1. hydroxylated monoclinic HfO$_{2}$ (-111) facet with 2.3 terminal OH and 2.3 μ-OH groups per nm², Hf atom (in HfI2; bonded to 2 I, and to 3 O of the surface) of the adsorbed product of the step O-H* + O-HfI3* → (O)2HfI2* + HI (earlier: HfI4 binds at O-H and loses I as HI), surface coverage 0.76 nm⁻²: r2SCAN on r2SCAN+rVV10 geometries (remark: the product may have lower forms) initial-state Bader charge of Hf (no core hole) 2.35 e, final-state Bader charge of Hf, including the core-hole charge 2.34 e, Bader electrons gained by the adsorbate upon core-hole creation (overestimates the charge transfer) 0.52